First-principles data

compound & space group & case & functional & remark & result & experiment \\
\hline
HfZrCTe & P-3m1, #164 & - & r2SCAN+SOC & - & density of states within about 0.4 eV of the Fermi level 0.247 states/eV per atom & - \\
Ti2Mo8Ge3Si3 & P1 & neutral Ti vacancy, 32-atom cell, from the pure elements & r2SCAN & - & defect formation energy 2.29 eV & - \\
ordered Cd0.25Zn0.75S & Cm, #8 & (010) surface, 9.6 Å film & HSE06 & - & surface energy 0.38 J/m² & - \\
Al3SbAs2 & Cmcm, #63 & - & r2SCAN & - & energy of formation -0.18 eV per atom & - \\
ordered HfS0.25SeTe0.75 & P1, #1 & - & HSE06+D3(BJ) & - & density of states within about 0.4 eV of the Fermi level 0.138 states/eV per atom & - \\
CsUAuSe3 & Cmcm & (110) surface, 4.0 Å film & PBEsol & - & electron affinity 3.35 eV & - \\
VB3 & C2/m & - & rMS-RPBEl & - & density of states within about 0.4 eV of the Fermi level 0.178 states/eV per atom & - \\
Fe2Co3Pt4 & C2/m & - & r2SCAN & - & density of states within about 0.2 eV of the Fermi level 0.521 states/eV per atom; spin polarisation near the Fermi level -53.52 %; largest spin moment on one atom 3.327 μB & - \\
Rb2SeBr4 & I4/mmm & S substituting for Br, 1 in 16 & PBEsol & - & substitution energy 1.43 eV & - \\
Ga2AlPAs2 & P3m1, #156 & neutral Ga vacancy (site 1 of 4), 48-atom cell & r2SCAN & - & largest spin moment on one atom 0.357 μB & - \\
V3Mo & Fm-3m, #225 & - & v2-sregTM & - & density of states within about 0.4 eV of the Fermi level 1.408 states/eV per atom & - \\
IrRhCo2 & I-4m2 & (100) surface, 7.2 Å film & vdW-DF-cx & doubtful: it includes the strain energy of another functional's geometry & surface energy 3.34 J/m² & - \\
Mg3Zn3S4Se2 & P3m1, #156 & - & PBEsol & - & shear modulus (Hill average) 20.95 GPa; Young's modulus (Hill average) 56.47 GPa; elastic constant C11 93.07 GPa; elastic constant C12 48.24 GPa & - \\
MgO & P63mc, #186 & (11-20) surface, 4.9 Å film & r2SCAN & - & electron affinity 2.26 eV & MgO (Fm-3m): electron affinity 1 eV \\
HfIr5Al4 & P4/mmm & (110) surface, 8.4 Å film & r2SCAN & - & surface energy 2.41 J/m² & - \\
fluorite-type PtAl2 & Fm-3m, #225 & substitutional Cd impurity at the Pt site, 1 in 16 & HSE06 & doubtful & substitution energy 3.33 eV & - \\
MnFe4B2P & Fmmm, #69 & substitutional Ni impurity at the Mn site, 1 in 4 & HSE06 & - & density of states within about 0.4 eV of the Fermi level 0.296 states/eV per atom; spin polarisation near the Fermi level -31.62 %; net spin moment of the cell 46.59 μB; largest spin moment on one atom 3.049 μB & - \\
Ti2VGe2 & P4/mbm & (101) surface, 6.2 Å film & PBEsol & - & work function 4.06 eV & - \\
Au2BrI & Cmme & Co substituting for Au (6-fold site), 1 in 16 & HSE06+D3(BJ) & - & substitution energy -0.34 eV & - \\
ordered Hf0.5Zr2.5C2 & C2/m, #12 & (100) surface, 20.8 Å film & r2SCAN & - & surface energy 1.47 J/m² & - \\
CaV2O5 & Pmmn & - & PBEsol+DMFT & - & largest lasting moment of a d shell in the paramagnet 0.986 μB; largest instantaneous moment of a d shell 1.576 μB & - \\
Sr2GaSbP & P21/m, #11 & (100) surface, 13.9 Å film & r2SCAN & - & surface energy 0.35 J/m² & - \\
chalcopyrite AgGaTe2 & - & - & r2SCAN0 & - & calculated band gap 2.11 eV & band gap 1.35 eV (chalcopyrite) \\
CuAsF5 & C2/c, #15 & - & rVV10 & not the ground state & energy of formation -1.92 eV per atom & - \\